Simulation summary

Calculations on the gas-phase protolysis Ir(EtCp)(cod) + N2H4 → Ir(NH2NH)(cod) + EtCpH (EtCpH: 1-ethylcyclopentadiene, cod: 1,5-cyclooctadiene) with ωB97M-V//ωB97X-D3(BJ) (remark: this method missed its lab check on transition metals' reaction enthalpies) yield a ΔH of reaction at 298 K of 155.4 kJ mol⁻¹, a ΔG_r at 1 bar and 100 °C of 144.7 kJ mol⁻¹, a ΔG_r at 1 bar and 200 °C of 141.4 kJ mol⁻¹, a ΔG_r at 1 bar and 300 °C of 138.0 kJ mol⁻¹ and a ΔG_r at 1 bar and 400 °C of 134.6 kJ mol⁻¹. With CCSD(T)//ωB97X-D3(BJ), we obtain for gas-phase ligand exchange between GaF3 and Al(CH3)3 to form Ga(CH3)F2 and Al(CH3)2F (remark: not checked against measurements) a ΔH of reaction at 298 K of -146.4 kJ mol⁻¹. With r²SCAN-D4//ωB97X-D3(BJ), we obtain for the gas-phase ligand exchange SiH3N(CH3)2 + Zn(C2H5)2 → SiH3CH2CH3 + Zn(N(CH3)2)(C2H5) (remark: not checked against measurements) a ΔH of reaction at 298 K of 6.6 kJ mol⁻¹. Calculations on the gas-phase reaction LaMe3 + H2O → LaMe2(OH) + CH4 with ωB97M-V//PBE0-D3(BJ) (remark: not checked against measurements) yield an enthalpy change of the reaction at 298 K of -201.5 kJ mol⁻¹, a reaction Gibbs free energy at 298 K and 1 bar of -200 kJ mol⁻¹, a reaction Gibbs free energy at 500 K and 1 bar of -199 kJ mol⁻¹ and a reaction Gibbs free energy at 700 K and 1 bar of -198 kJ mol⁻¹. With ωB97M(2)//PBE0-D3(BJ), we obtain for the gas-phase reaction GaH2(NMe2) → GaH + HNMe2 (remark: not checked against measurements) an enthalpy change of the reaction at 298 K of 122.3 kJ mol⁻¹. Calculations on the gas-phase abstraction NbH3Cp2 + H → NbH2Cp2 + H2 with r²SCAN-D4//ωB97X-D3(BJ) (remark: the same calculation in ωB97M-V missed its lab check on transition metals' reaction enthalpies) yield a ΔH of reaction at 298 K of -175.6 kJ mol⁻¹. Calculations on gas-phase ligand exchange between HfF4 and AlH3 to form HfHF3 and AlH2F with r²SCAN-D4//ωB97X-D3(BJ) (remark: not checked against measurements) yield a ΔH of reaction at 298 K of 30.8 kJ mol⁻¹. Calculations on the gas-phase reaction HfI4 + Si(OOH)(OSiH3)3 → Hf(OOSi(OSiH3)3)I3 + HI (second reactant: a molecular model of a hydroperoxide; surface modeled: silica) with PW6B95-D3(BJ)//ωB97X-D3(BJ) (remark: not checked against measurements; the new group bends back onto the metal, which a surface may not allow) yield a ΔH of reaction at 298 K of -54.6 kJ mol⁻¹.